InGaZnO4 (amorphous, low density, 5.53 g/cm³), O atom (bonded to 1 In and 2 Ga at 1.84 to 2.18 Å), sample 3, generated by quenching, no defect introduced / r2SCAN with semicore states (remark: such values missed their lab check; a learned potential made the glass) / quadrupole coupling C_Q of ¹⁷O: 5.68 MHz
amorphous AlOF, ligand transfer F* + Si(CH3)4 → CH3* + SiF(CH3)3, which hands CH3 to a top Al atom (originally bonded to 4 F and 2 O), 1.39 nm² surface cell / RPBE//r2SCAN+rVV10 (remark: not checked against measurements; one site of one small amorphous model; the starting site has a lower form) / adsorption energy before reaction (negative if bound): 0.34 eV / reaction energy (from the separated reactants to the adsorbed products, before desorption): 1.88 eV
amorphous indium zinc oxide with an atomic In:Zn ratio of 1:1, H atom (neighbours Zn at 1.63 Å (which has 3 O), Zn at 1.87 Å (4 O), In at 2.42 Å (5 O); nearest O at 2.20 and 2.65 Å) at interstitial H (charge 0; as H on metal; nearest metals Zn at 1.6 Å, Zn at 1.9 Å, In at 2.4 Å, Zn at 3.1 Å and Zn at 3.2 Å) / LAK on r2SCAN geometries (remark: a learned potential made the glass; the structure isn't a minimum in HSE06; this form is never the stable one in HSE06) / isotropic ¹H hyperfine coupling: 438 MHz / principal ¹H hyperfine value (smallest in size): 437 MHz / principal ¹H hyperfine value (middle in size): 438 MHz / principal ¹H hyperfine value (largest in size): 440 MHz
Si(100) (2×1) reconstructed surface with every dimer atom capped by one Cl, BCl3 adsorbed, 1.18 nm² slab cell, gas phase at 10 Pa / transition-state theory on ωB97M-V//r2SCAN+rVV10 (remark: not checked against measurements) / log10 of the equilibrium fractional coverage by the intact molecule, ignoring reactions (250 °C): -9.3
aqueous reaction HF + H8O6Si4 (SMILES O[Si]1(O)O[SiH2]O[SiH2]O[SiH2]O1) → SiF(OH)2(OSiH2OSiH2OSiH2OH), solutes in molecular (undissociated) form, 1 M in pure water, implicit solvation only / ωB97M-V/SMD//B3LYP-D4 (remark: checked against only a few measurements; the continuum hydrates HF too weakly) / Gibbs energy of reaction at 25 °C: -5.7 kJ/mol / electronic energy of reaction: -48.8 kJ/mol
nucleophilic cleavage by F⁻ of the Si–N bond in the Si(OH)3-NH2 cluster model of Si3N4 in aqueous media, explicit solvation by 3 further H2O, 1 mol dm⁻³ etchant, by an associative mechanism / r2SCAN-D4/SMD//B3LYP-D4 (remark: this method missed its lab check) / Gibbs energy of the reactant complex relative to the separated reactants (25 °C): 5.9 kJ/mol / Gibbs energy of the first transition state relative to the separated reactants (Si-F forms, 25 °C): 33.5 kJ/mol / Gibbs energy of the first intermediate relative to the separated reactants (adduct, 25 °C): 25.1 kJ/mol / Gibbs energy of the second transition state relative to the separated reactants (H transfer, 25 °C): 30.7 kJ/mol / Gibbs energy of the second intermediate relative to the separated reactants (adduct, 25 °C): 14.6 kJ/mol / Gibbs energy of the third transition state relative to the separated reactants (H transfer, 25 °C): 14.3 kJ/mol
the gas-phase dissociative electron attachment e⁻ + AgI → Ag⁻ + I / PBE0-D3(BJ)//ωB97X-D3(BJ) (remark: not checked against measurements; includes a large, rough spin-orbit shift) / thermochemical threshold energy at 0 K: 1.27 eV
amorphous SiO2 with 4.1 OH groups per square nanometer, reaction O-H* + O-TaCl4* → (O)2TaCl3* + HCl (later ligand exchange; following O-H* + TaCl5 → O-TaCl4* + HCl; the grafted Ta is bonded to one O and one OH of the surface), 1.45 nm² surface cell / rev-vdW-DF2//r2SCAN+rVV10 (remark: not checked against measurements; one patch of a glass that a learned potential made) / reaction energy (to the separated products): 0.75 eV / reaction energy (to the separated products, at the best site found): 0.61 eV / reaction energy (to the adsorbed products, before desorption): 0.38 eV / desorption energy of the gaseous product: 0.37 eV
first intermediate in the aqueous cleavage of the Si-N bond of Si(OH)3-NH2 (a cluster model of silicon nitride) by F⁻, 1 further explicit water, etchant at 1 mol/L, associative path; at this point: adduct / ωB97M-V/SMD//B3LYP-D4 / Si-N Wiberg bond order (bond to the leaving group): 0.71 / intrinsic atomic orbital charge on the central Si: 1.87 e / intrinsic atomic orbital charge on the leaving N: -1.02 e / Si-F Wiberg bond order (new bond): 0.44
complexation reaction [Fe(H2O)6]³⁺ + C2H6O2 = [Fe(C2H6O2)(H2O)4]³⁺ + 2 H2O in water, ligand, in any protonation state: ethylene glycol / ωB97M-V/SMD//B3LYP-D4 with no outer waters (remark: this method missed its lab check; the method's mean absolute error on like measurements is 8.1 log units) / log10 of the binding constant at 25 °C: 0.7 / standard Gibbs energy of reaction at 25 °C: -3.8 kJ/mol
one Al atom filling a monovacancy 2.1 Å beneath the Mo(110) surface / RPBE on rescaled rev-vdW-DF2 geometries (remark: the same calculation in rev-vdW-DF2 missed its lab check on pure metals) / substitution energy (Al taken from solid Al, Mo returned to solid Mo): -0.43 eV / segregation energy (from the like site 4.4 Å deep, negative if this site is favored): 0.14 eV
hydrogen loss from adsorbed CH2CHC (CH2CHC* → CHCHC* + H*) on the Si/Ti-terminated C54-TiSi2(131) slab with bulk axes a < b < c / RPBE//rev-vdW-DF2 (remark: the barrier may be too low, as DFT didn't follow the whole path) / activation barrier from the adsorbed reactant: 1.18 eV